DFT results

[r2SCAN on HSE06 geometries] monoclinic hafnium dioxide in P2_1/c, pair made of Nb on the Hf site and Si on the Hf site, charge 0, spin 1/2, about C1 symmetry, nucleus: Hf with 7 O at 2.09 to 2.25 Å, 3.44 Å from the atom with the most spin (remark: hardly checked against measurements for such a metal; the isotropic part lacks core polarization): A_iso(¹⁷⁷Hf) = 3.63 MHz, ¹⁷⁷Hf dipolar HFC A_dip (A∥ = A_iso + 2A_dip) = -0.31 MHz
[DFT (LDA)] 6-layer stack of BN in Ab Ca Ab Ca Ab Bc stacking, stacking written from the bottom layer up, anion sites capitalized (remark: not checked against measurements): lattice constant set equal to that of the freestanding monolayer = 2.489 Å, electrostatic potential of the top vacuum region relative to the bottom one = 147.4 mV, out-of-plane 2D polarization (positive upward) = 1.305 pC/m
[optB88-vdW//rev-vdW-DF2] atomic H adsorbed on Rh(111) precovered with 5.0 I per nm², 1.01 nm² cell (remark: the same calculation in rev-vdW-DF2 missed its lab check on clean surfaces): formation energy with H2(g) as the reference state = -0.28 eV, adsorption energy difference from the bare surface (positive if weaker) = 0.18 eV
[HSE06 on r2SCAN geometries] amorphous ternary oxide containing gallium and zinc in a mole ratio of 1 to 1, O atom (bonded to 2 Ga and 1 Zn; 2.71 Å from the defect) at an O vacancy holding one H (charge -1; as H on metal; the missing O was bonded to 1 Ga and 3 Zn; nearest metals Zn at 1.7 Å, Zn at 1.9 Å, Ga at 2.2 Å, Zn at 2.6 Å and Ga at 3.2 Å) (remark: such values missed their lab check; a learned potential made the glass; metals trap two of the electrons): C_Q (e²qQ/h) of ¹⁷O = 5.51 MHz